Calculations on a Zn atom (bonded to 5 O; 3.98 Å from the defect) at an O vacancy (charge 0; the missing O was bonded to 3 In and 1 Ga; nearest metals Ga at 1.4 Å, In at 1.9 Å, In at 2.2 Å, In at 2.6 Å and Ga at 3.4 Å) in amorphous InGaZnO4 (a-InGaZnO4) with LAK on r2SCAN geometries (remark: such values missed their lab check; a learned potential made the glass) yield a quadrupole coupling C_Q of ⁶⁷Zn of 14.5 MHz.